DFT results

| Crystal | Space group | System | Theory | Remark | Surface energy [J/m²] |
|---|---|---|---|---|---|
| Al2NP | Cm | (010) surface plane, 3.5 Å slab | DFT-LDA | doubtful: it includes the strain energy of another functional's geometry | 0.90 |